## initially bare amorphous HfO2, after adsorbing 0.8 HBr per nm², 1.20 nm² cell
r²SCAN+rVV10 results
remark: one patch of a glass that a learned potential made
mean Bader charge of added Br bonded to 1 Hf: -0.65 e
mean length of the Br-Hf bonds formed by added Br with Hf coordination number 1: 2.552 Å

## PdYGe [Imm2, no. 44], r²SCAN geometry, a < c < b setting
LAK results
ρ₀λ product along a (constant mean free path approximation): 14.4 ×10⁻¹⁶ Ω m²
ρ₀λ product along b (constant mean free path approximation): 48.4 ×10⁻¹⁶ Ω m²
ρ₀λ product along c (constant mean free path approximation): 41.3 ×10⁻¹⁶ Ω m²
ρλ product (constant mean free path, from the direction-averaged conductivity): 26.2 ×10⁻¹⁶ Ω m²

## magnesium oxide (MgO) [Fm-3m, no. 225], V_O, minimum-energy configuration at every charge state
r2SCAN meta-GGA results
remark: not checked against measurements
relaxation volume (charge state +1, electron reservoir at the VBM): 2.7 Å^3
relaxation volume in charge state +1 with the Fermi level at the conduction band minimum: 12.5 Å^3

## anatase TiO2 [I41/amd], Mg on Ti's site, charge -1, spin 1/2, about C2v symmetry, nucleus: Ti with 6 O at 1.84 to 2.07 Å, 2.07 Å from the atom with the most spin, mean of 2 alike
HSE06 hybrid DFT results
remark: this charge is never the stable one
principal value of A(⁴⁷Ti) with the smallest magnitude: 2.97 MHz
intermediate-magnitude principal value of the ⁴⁷Ti hyperfine tensor: 3.48 MHz
largest-magnitude principal value of the ⁴⁷Ti hyperfine tensor: 3.60 MHz
core spin-polarisation contribution to the ⁴⁷Ti Fermi contact term: -1.17 MHz

## one Ta atom on free-standing monolayer 1H-WSe2 with one Se vacancy in the upper face, where it lands from above
r²SCAN+rVV10 results
remark: this method missed its lab check
z (mid-plane of the sheet = 0): 1.90 Å

## a single Ir adatom on α-cristobalite SiO2(101) with 4.9 Si-CH3 per nm², unreacted with the surface
HSE06+D3(BJ)//r²SCAN+rVV10 results
remark: the same calculation in r2SCAN+rVV10 missed its lab check; rests on an intact structure that is metastable against reacting with the surface
−E_ads, relative to the free atom (positive for stable adsorption): 0.57 eV

## reaction Mo((CH3)3CN)2Cl2(g) + 1/5 H2O(g) → Mo(s) + 2 CH3C(CH3)NH(g) + 3/5 CH3CCH(g) + 1/5 CO(g) + 2 HCl(g)
CCSD(T) with measured sublimation enthalpies results
enthalpy of reaction at 298 K: 3.19 eV

## Si28B6P4O75 glass (a borophosphosilicate with Si, B and P in the atomic proportions 14:3:2), one CO molecule, at the migration bottleneck of one glass model, inside a ring with 7 Si, 2 B and 9 O members, centred 2.34 Å from the nearest atom before gas insertion, tightest contact 2.61 Å from guest C to host O
r²SCAN+rVV10 results
remark: the glass is a bond-switching model
length of the diffusive jump over the energy barrier: 5.9 Å
maximum net displacement of a glass atom in the jump over the barrier: 0.3 Å
single-hop migration barrier from the shallower site (coarser settings): 0.41 eV
migration energy Em for that individual jump from its deeper side, computed with coarser settings: 0.69 eV

## reaction of TiF4* with H* to form TiF3* and HF* on Si-terminated C49-TiSi2(021) (cell with a < c < b)
optB88-vdW//rev-vdW-DF2 results
remark: the same calculation in rev-vdW-DF2 missed its lab check; only an estimate, as no saddle converged
E_act vs. separately adsorbed reactants: 1.86 eV

## gaseous GaCl(OEt)⁺, cation of: chloro(ethoxo)gallium
ωB97M-V//ωB97X-D3(BJ) results
GS spin multiplicity: 1

## one Ru atom on free-standing pristine monolayer h-BN, at 6% biaxial tension, adsorption configuration, supercell of 72 atoms excluding the adatom
r²SCAN+rVV10 results
HOMO energy referenced to vacuum at the atom-bearing face: -4.43 eV
lowest unoccupied molecular orbital (LUMO) energy with respect to the vacuum on the atom's side of the sheet: -2.85 eV

## gas-phase ion-pair formation e⁻ + GaMe(NiPr2) → GaMe⁺ + NiPr2⁻ + e⁻
B2GP-PLYP-D3(BJ)//ωB97X-D3(BJ) results
remark: not checked against measurements
thermochemical threshold at 0 K: 8.62 eV